the gas-phase dissociative electron attachment e⁻ + RuF(CO)2 → Ru(CO)2 + F⁻
functional: ωB97M-V//ωB97X-D3(BJ)
remark: not checked against measurements
thermochemical threshold at 0 K: 1.52 eV

H/Si(111), reaction SiHCl(g) + H* → SiH2Cl* (insertion in a surface bond) at a surface Si atom, 1.15 nm² surface cell
functional: transition-state theory on HSE06-D3(BJ)//r²SCAN+rVV10 with a ωB97M-V cluster correction
remark: not checked against measurements
base-10 logarithm of the forward reaction rate constant (s⁻¹) from the adsorbed complex at 800 °C: 12.4
base-10 logarithm of the forward reaction rate constant (s⁻¹) from the adsorbed complex at 1000 °C: 12.4

aqueous Ge-Si scission with OH⁻ as the etching species (GeH(GeH3)(SiH3)-SiH3 cluster for SiGe), 3 extra explicit H2O, [etchant] = 1 M, direct route, no adduct
functional: r²SCAN-D4/SMD//B3LYP-D4
remark: this method missed its lab check; no saddle was found, so a constrained structure stands in for it
relative free energy of the first TS at 25 °C (Ge–O formation, Ge–Si rupture and H transfer, separated reactants taken as zero): 133.7 kJ/mol

gas-phase reaction Ir(thd)(CO)2 → Ir(CO)2 + thd, thd: 2,2,6,6-tetramethyl-3,5-heptanedionato
functional: r²SCAN-D4//PBE0-D3(BJ)
remark: not checked against measurements; spin-orbit coupling is treated only roughly
bond strength as the dissociation enthalpy at T = 298 K: 456.7 kJ/mol

O-precovered Mo(110) (8.0 O per nm²) with adsorbed CH2CH, 1.12 nm² surface supercell
functional: rev-vdW-DF2
remark: the layer rearranges into a higher form than its reference, and a lower one may exist
adsorbate net charge from Bader charge analysis: -0.83 e
work function change upon adsorption, ΔΦ: -0.17 eV
ω_max of the adsorbate (harmonic): 2978 cm-1

Zn(SiCl3)⁻ formation by electron attachment to gas-phase Zn(SiCl3)Cl with loss of a neutral chlorine atom
functional: r²SCAN-D4//ωB97X-D3(BJ)
remark: not checked against measurements
thermochemical threshold at 0 K: 2.23 eV

α-cristobalite SiO2(101) surface with 4.9 single silanol groups per nm², band of the O-H stretch of weakly hydrogen-bonded OH bonded to Si (one mode per cell) at the reacting site before the step O-H* + Hf(MeCp)2Me(OMe) → O-Hf(MeCp)2(OMe)* + CH4, 1.6 nm² supercell
functional: rev-vdW-DF2
average interatomic distance in the bonds that stretch: 0.981 Å

yttrium gold germanide (YAuGe) [P63mc], after r2SCAN structural relaxation
functional: LAK + Boltzmann transport with a constant mean free path
remark: not checked against measurements
[ρ(B) − ρ(0)]/ρ(0) (orbital, B ⊥ J, mean of three axes, Bλ = 100 T nm): 2.6 %
[ρ(B) − ρ(0)]/ρ(0) (orbital, B ⊥ J, mean of three axes, Bλ = 1000 T nm): 110 %
longitudinal orbital magnetoresistance Δρ/ρ at Bℓ = 100 T nm, averaged over three axes: 0.48 %
longitudinal orbital magnetoresistance Δρ/ρ at Bℓ = 1000 T nm, averaged over three axes: 7.9 %